First-principles data

Crystal & System & Functional & Remark & log10(k/s⁻¹) from the adsorbed state at 300 °C & log10(k/s⁻¹) from the adsorbed state at 400 °C \\
\hline
α-cristobalite SiO2(101) with a single-silanol density of 4.9 nm⁻² & reaction O-GaMe2* + AcOH → O-GaMe(OAc)* + CH4 (co-reactant's ligand exchange; following O-H* + GaMe3 → O-GaMe2* + CH4; the grafted Ga is bonded to one O and one OH of the surface), simulation box cross-sectional area: 1.63 nm2 & transition-state theory on HSE06-D3(BJ)//r2SCAN+rVV10 with a CCSD(T) cluster correction & r2SCAN+rVV10 missed its lab check on barriers & 5.7 & 6.7 \\